Task: estimate the r2SCAN+U shifted to the HSE06 gap result for MnV3O8 in C2.
Answer: n(589 nm) at 23° from c 2.00, refractive index at 589 nm in a direction 23° from the a axis 2.02 and n_b(589 nm) 2.04

Task: estimate the r2SCAN+rVV10 result for La4ON2 in #166.
Answer: Drude plasma energy ħΩ_p 2.91 eV, square root of the mean-square Fermi velocity 4.33 ×10⁵ m/s, figure of merit ρ_0λ 27.0 ×10⁻¹⁶ Ω m², ω_p,min 1.81 eV, maximum plasma energy ħω_p 3.32 eV and product of resistivity and electron mean free path along the most favourable axis 20.4 ×10⁻¹⁶ Ω m²